DFT results

Q: What does rev-vdW-DF2 give for the reaction Ru(CH2CHCHCH2)(PhEt)* → Ru(CH2CHCHCH2)* + PhEt* on Ru(0001) precovered with 10.1 H per nm² (1.59 nm² cell, PhEt: ethylbenzene) (remark: this method missed its lab check on clean surfaces' barriers; the search may have missed a lower arrangement of the layer)?
A: The transition-state energy referenced to the vapor-phase reactant is -2.66 eV.

Q: What does rev-vdW-DF2 give for the decomposition of surface-bound HCOOH to surface-bound HCOO and H on Mo(321) with 2.7 coadsorbed CH2CHCH2 per nm² (surface cell area 1.11 nm²) (remark: this method missed its lab check on clean surfaces' barriers; any barrier to entering the layer is left out)?
A: The transition-state energy referenced to the vapor-phase reactant is -1.38 eV.